| Formula | Symmetry | System | Theory | Remark | Result |
|---|---|---|---|---|---|
| vacuum-separated HfO2 (-111) slab containing 6 cation layers and constructed from the monoclinic structure (space group P21/c) | - | with 2 H2O taken up on each face, doped with 1 Al for Hf and 1 interstitial H per 44 Å² cell, dopants in the outermost cation layer | PBEsol on r²SCAN+rVV10 geometries | the same calculation in r2SCAN+rVV10 missed its lab check | ΔE_seg vs. mid-slab site (< 0 if segregation is favored) -0.701 eV per Al |
| molybdenum | Im-3m, #229 | C-O interstitial pair, 108-site cell, pair separation 2.64 Å, 2 common host neighbours, C with 6 and O with 4 Mo neighbours | RPBE on rescaled r²SCAN geometries | not checked against measurements; the interaction reaches far, so further shells and periodic images may matter | pair binding energy (positive when binding is favorable) 0.388 eV |
| Ta-terminated θ-TaN(0001) slab, bare | - | etch step O3(g) → O (on 3 Ta) + O2 (near the surface, with no covalent bond to it) (O3 breaking its O-O bond), simulation cell with a 0.89 nm² cross-section parallel to the surface | rev-vdW-DF2//r²SCAN+rVV10 | not checked against measurements; its electronic state is in doubt; the surface is metastable, as it has a lower form | ΔE from the separated reactants to the product -6.96 eV |
| bare RuAl(110) | - | surface Ru atom (bonded to H, 6 Al and 4 Ru, and to C of the adsorbate; 0.1 Å above the adsorbate-free surface's top heavy atom) beside intact adsorbed CoCp2, coverage 1.00 per nm² | PBEsol ΔSCF on r²SCAN+rVV10 geometries | its lab check passed, but had no case like this; partly dissociated, with a bond stretched by over 18%; may be in another magnetic state; at best metastable, as a reacted form is lower | Ru 3d5/2 chemical shift referenced to the substrate's own Ru 3d5/2 line 0.20 eV |
| B/P co-doped amorphous silica (3 B and 2 P per 14 Si, Si28B6P4O75 supercell) | - | reaction Si-O + CH3OH → Si-OCH3 + H-O of one molecule with one Si-O bond, at a single typical bond 1.6 Å long, where the attacked silicon has 4 Si–O bonds and the leaving oxygen has 2 O–Si bonds 138° apart, ahead of the molecule's arrival | r²SCAN+rVV10 | the glass is a bond-switching model | Bader charge on the attacked Si atom 3.26 e; AIM charge on the departing oxygen atom -1.63 e |
| Cl-covered Ge(100)-p(2×1) with all dimers doubly occupied (one Cl per dimer Ge) | - | O atom (in O4Ru; bonded to Ru) of reacted RuO4 (inserted into a surface bond), surface coverage 0.78 nm⁻² | HSE06 ΔSCF on r²SCAN+rVV10 geometries | not checked against measurements; other products may be lower; less sure, as electrons probably drifted into a level that the hole pulls down | O 1s XPS chemical shift referenced to the O atom bonded to Ru in the free RuO4 molecule -2.87 eV |
| amorphous-phase In2O3 | - | In atom (bonded to 6 O; 3.94 Å from the defect) at an O vacancy holding two H (charge +2; as one H on metal and a hydroxyl; the missing O was bonded to 4 In; nearest metals In at 2.1 Å, In at 2.1 Å, In at 2.4 Å, In at 2.6 Å and In at 3.5 Å) | r²SCAN | such values missed their lab check, which had only other elements; a learned potential made the glass | ¹¹⁵In NQCC (C_Q) -120 MHz; quadrupolar asymmetry 0.46 |
| Ta(110) with 0.8 F/nm² on the terrace | - | etch step *TaF3 + *F → TaF4(g) (the Ta is an adatom, and takes F from the terrace), simulation cell with a 1.23 nm² cross-section parallel to the surface | RPBE//r²SCAN+rVV10 | not checked against measurements; its electronic state is in doubt; the open-shell product is less sure | reaction energy to the separated products 1.96 eV |
| pristine AlN(10-10) | - | Cl atom (bonded to Cl) of intact adsorbed Cl2, surface coverage 1.08 nm⁻² | PBEsol ΔSCF on r²SCAN+rVV10 geometries | not checked against measurements; at best metastable, as a reacted form is lower | Cl 2p3/2 BE shift (reference: Cl attached to Cl in Cl2 vapor) -5.52 eV |
| NiCp(NO) adsorbed on Si-terminated NiSi2(111) precovered with 15.6 Ni per nm² | - | 1.15 nm² of surface per periodic cell | rev-vdW-DF2 | - | shortest bond from adsorbate Ni to surface Ni 2.33 Å; d_min(Ni–Si), adsorbate Ni to surface Si 2.66 Å; d_min(C–Ni), adsorbate C to surface Ni 2.09 Å; d_min(H–Ni), adsorbate H to surface Ni 1.80 Å; d_min(N–Ni), adsorbate N to surface Ni 1.82 Å; maximum C–C bond distance in the adsorbate 1.46 Å |
| 4H-silicon carbide | - | Ti–F defect pair (Ti_Si–F_C), 4H polytype, charge -1, on the C site with 4 Si at 1.89 Å and the Si site with 4 C at 1.89 to 1.90 Å, atom: Ti with 3 C at 2.00 to 2.13 Å and 1 F at 2.04 Å, part of the defect | r²SCAN | - | ground-state partial charge on titanium from Bader analysis 1.67 e |
| CHC(O)CO(ads) → CHCO(ads) + CO(ads) on Ir(100) | - | - | rev-vdW-DF2 | - | C–C separation in the transition state of the bond undergoing scission 1.72 Å; transition-state imaginary-mode wavenumber with immobile slab atoms, sign dropped 395 cm^-1; net Bader charge of the adsorbate at the transition state -0.63 e; change in forward activation energy on including zero-point energy -0.03 eV |
| hydroxyl-covered (0001) facet of hexagonal-phase La2O3 (10.0 OH/nm²) | - | band of the bend of OH bonded to Hf and two La (the highest in wavenumber of 3 such; one mode per cell) at the reacting site before the step O-H* + O-HfCl3* → (O)2HfCl2* + HCl (earlier: HfCl4 binds at O-H and loses Cl as HCl), cell covering 1.2 square nanometres | rev-vdW-DF2 | such values missed their lab check in r2SCAN+rVV10; one of several forms of this termination | ω_harm 828 cm^-1 |
| cubic BN (F-43m) with a 1.56% O fraction on the N sublattice (1.3×10²¹ cm⁻³) | - | periodic dopants in the neutral charge state, lattice vectors of the r2SCAN-relaxed undoped host, spin-orbit effects omitted | TASK on r²SCAN geometries | the same calculation in HSE06 missed its lab check; the mass is rough, as the band is strongly mixed | optical effective mass of electrons m*_opt 0.404 mₑ; plasma energy Ep without background dielectric screening 2.13 eV |
| hydrogenated amorphous silicon carbide (SiC:H) with 42% H (modelled as Si40C44H60) | - | reaction Si-C + HBr → Si-Br + H-C of one molecule with one Si-C bond, at one 1.88 Å bond picked for a low transition state, with the attacked Si bonded to 3 C and 1 Si, and the leaving C to 2 H and 2 Si at angles of 111°, 111° and 112° to the bond, in the product | r²SCAN+rVV10 | the glass is a bond-switching model | Bader charge on the attacked Si atom 1.77 e; AIM charge on the departing carbon atom -0.73 e; net Bader charge on the reacting molecule's Br -0.68 e; Bader charge on the transferred H atom 0.02 e |
| amorphous indium zinc oxide with an atomic In:Zn ratio of 1:2 | - | In atom (bonded to 6 O; 3.89 Å from the defect) at an O vacancy (charge 0; the missing O was bonded to 2 In and 2 Zn; nearest metals In at 1.7 Å, Zn at 2.1 Å, Zn at 2.4 Å, In at 2.6 Å and Zn at 3.2 Å) | HSE06 on r²SCAN geometries | such values missed their lab check, which had only other elements; a learned potential made the glass; it may ionize in a larger cell | ¹¹⁵In NQCC (C_Q) 155 MHz |
| niobium trialuminide | I4/mmm, #139 | substitutional Cd impurity at the Nb site (Cd_Nb) | PBEsol on r²SCAN geometries | not checked against measurements | heat of solution of cadmium (references: bulk Cd and bulk Nb) 3.29 eV |
| amorphous In-Ga oxide (In:Ga = 1:5) | - | Ga atom (bonded to 4 O at 1.79 to 2.00 Å), defect-free, quenched sample 4 | LAK on r²SCAN geometries | such values missed their lab check; a learned potential made the glass | quadrupole interaction constant C_Q of the ⁷¹Ga nucleus -26.5 MHz |
| amorphous In-Ga-Zn oxide (In:Ga:Zn = 3:1:1) | - | In atom (neighbours O at 2.07, 2.07, 2.11, 2.16 and 2.23 Å; nearest metal In at 3.21 Å; 4.39 Å from the defect) at an O vacancy with one H 2.4 Å away (charge 0; as H on metal; the missing O was bonded to 3 In and 1 Ga; the metals nearest to the vacant site are Ga at 1.6 Å, In at 2.3 Å, In at 2.5 Å, In at 3.6 Å and Ga at 3.8 Å) | LAK on r²SCAN geometries | not checked against measurements; a learned potential made the glass; it may ionize in a larger cell; the isotropic part lacks core polarization; this form is never the stable one in HSE06 | isotropic ¹¹⁵In HFCC 117 MHz; weakest principal hyperfine coupling to the indium-115 nucleus 115 MHz; principal hyperfine parameter Aii of ¹¹⁵In (second largest in magnitude) 116 MHz; largest-magnitude eigenvalue of the In-115 hyperfine matrix 121 MHz |
| diffusion of the substitutional Cu–Ni-vacancy pair along the Σ3 (112)[1-10] STGB of CsCl-type NiAl | - | - | r²SCAN | not checked against measurements; may depend on the cell's width | E_seg relative to the same defect in bulk NiAl (negative = bound) -0.16 eV |
| In on Al's site near the interface of Al2O3 on As-terminated In0.5Ga0.5As(001) | - | a-Al2O3, 0.4 Å from interface 1 = upper As-terminated In0.5Ga0.5As(001) surface in contact with Al2O3, 4×O coordination | HISS | one site in one model; a metastable level in HSE06; includes a wider rearrangement of the stack; not converged with the cell's size; the same calculation in HSE06 missed its lab check | (-1/-2) charge transition level above the VBM of In0.5Ga0.5As 0.23 eV |
| shorted capacitor of tetragonal (P4mm) PbTiO3 (001) on SrO-ended SrRuO3(001) and under Ir(001) | - | 17 cation planes terminated by TiO2, cubic perovskite SrRuO3 and fcc Ir electrodes strained to the film, abrupt, single domain, P pointing away from the top electrode | RPBE on r²SCAN+rVV10 geometries | the same calculation in HSE06 missed its lab check; carriers spilled into the film in r2SCAN+rVV10, so barriers and fields reflect a pinned band edge, not the interface | electron Schottky barrier height with polarization pointing away from the interface 0.43 eV; electron Schottky barrier height with polarization pointing toward the interface -0.34 eV; hole injection barrier at the electrode from which the polarization points away 1.31 eV; depth of the valence-band maximum below the electrode Fermi level (P toward the interface) 2.08 eV |
| fcc Cu Σ5(210)[001] symmetric tilt grain boundary with substitutional Te | - | 0.14 nm² of GB area per Te atom, stretched perpendicular to the GB plane at 0 K, in-plane lattice parameters fixed, bicrystal of 30 sites, 3.6 Å minimum width, GBs 12 Å apart, strain measured from the undoped bicrystal length, tension taken as positive | r²SCAN | a rearranged structure's, as it has already given way in part | σnn(ε = 24%) 8.1 GPa; σnn(ε = 24.75%) 8.2 GPa |
| rutile tin dioxide | P42/mnm, #136 | substitutional Co impurity at the Sn site (Co_Sn), charge +1, spin 1, about C2v symmetry, nucleus: Co with 6 O at 1.81 to 1.99 Å, part of the defect and with the most spin | HSE06 | not checked against measurements; the ground state is unsure | CQ(⁵⁹Co) -134 MHz; η_EFG 0.43 |